Calculated properties

crystal, case, functional, remark, net force on the projectile [eV/Å], separation between the projectile and its nearest N neighbour [angstrom], vertical distance of the projectile below the host's top atom (negative above it) [angstrom], projectile KE [eV]
bare TiN(100), "one impact of a neutral 50 eV Ar atom, incident at 30° from the normal, on a line that passes 0.06 Å from N at the top and 1.98 Å from Ti 0.2 Å below the top, slab at 0 K, at the moment of the greatest force on the projectile", r²SCAN molecular dynamics, "one trajectory, not a mean", 30.7, 1.30, -0.81, 24.45